First-principles data

Mo$_{3}$WS$_{6}$Se$_{2}$ (No. 8) (+3% biaxial strain in the (100) plane) was studied in PBE+D3(BJ), where its average volume per atom equals 18.8 Å³ per atom.